{"formula": "CrB-type PtTh", "xc": "r2SCAN", "shear modulus [GPa]": 27, "Young's modulus [GPa]": 76}
{"formula": "N2SZr2", "sg": "P-3m1, No. 164", "xc": "r2SCAN", "energy of formation [eV/atom]": -2.0}
{"formula": "TiV5", "sg": "C2/m", "case": "(310) surface", "xc": "r2SCAN", "surface energy [J/m2]": 2.3}
{"formula": "CaFe2O4-type NaO4Rh2", "xc": "r2SCAN", "remark": "the magnetic order is undecided", "largest atomic moment [μB]": 0.27, "magnetisation [T]": 0.16, "size of the spin polarisation at Fermi level [%]": 46, "lead of parallel spins over the best other order [meV per magnetic atom]": 2}